Calculated properties

We ran a collision-limit estimate on ωB97M(2)//PBE0-D3(BJ) with Lindemann falloff on the gas-phase reaction AlH2(CH2CHCH2) → AlH(CH2CHCH2) + H (remark: not checked against measurements) and found that its decadic logarithm of the maximum rate coefficient in s⁻¹ at 300 °C in 100 Pa of N2 is -14.9.
We ran a collision-limit estimate on ωB97M(2)//PBE0-D3(BJ) with Lindemann falloff on the gas-phase reaction WF6 → WF5 + F (remark: not checked against measurements) and found that its decadic logarithm of the maximum rate coefficient in s⁻¹ at 300 °C in 100 Pa of N2 is -25.5.